Simulation summary

a thermal average over PBEsol's bands (fitted to HSE06's, with spin-orbit coupling) predicts that BeGeN$_2$ [Pmc2$_1$] (carriers: holes) has a HSE06 hole conductivity mass m*$_{cond}$ of 0.973 m₀.